Computed values

1. GdAt2Br [C2/m]: r2SCAN+rVV10 energy of exfoliation 10.4 meV Å⁻², exfoliation energy per atom 64 meV atom⁻¹, interlayer binding energy for an energetically more favourable stacking 11.0 meV Å⁻², ionisation energy I of the free-standing layer 6.44 eV